Simulation summary

Ba2AlRuO6 [P-3m1, trigonal] | r2SCAN | largest atomic moment 1.38 μB | magnetisation 0.00 T | lead of parallel spins over the best other order -184 meV per magnetic atom
MgFeF6 [P42nm] | r²SCAN+U | largest atomic moment 3.34 μB | lead of parallel spins over the best other order -1.1 meV per magnetic atom
Mg2VO3 [C2/m, monoclinic] | r²SCAN+U | largest atomic moment 2.19 μB | magnetisation 0.00 T | lead of parallel spins over the best other order -202 meV per magnetic atom
Ba2CuPdO4 [Pmma, orthorhombic] | r²SCAN+rVV10 | largest atomic moment 0.57 μB | magnetisation 0.00 T | lead of parallel spins over the best other order -6 meV per magnetic atom